Simulation summary

intermetallic LaPd₄In₂, (101) surface slab, film thickness ~9 Å, plane indexed on the ordered lattice, Ga replacing the outermost In atoms by r2SCAN -> workfunction 4.29 eV
K3ZnF6 (I4/m), neutral Li interstitial, 30-atom cell, from the pure elements by LDA (remark: doubtful: it includes the strain energy of another functional's geometry) -> ΔEf -5.36 eV